Simulation summary

## dipalladium silicide (No. 189), Os solute, chemical potentials bounded by the elemental phases or spontaneous vacancy formation, competing compounds not considered
optB86b-vdW on r2SCAN geometries results
remark: the same calculation in r2SCAN missed its lab check
Pd-rich equilibrium activation enthalpy of diffusion via V_Pd, with its most stable site as the zero of energy: 2.94 eV
activation energy for Pd-vacancy-mediated diffusion at equilibrium under Si-rich conditions, referenced to the most stable site: 1.93 eV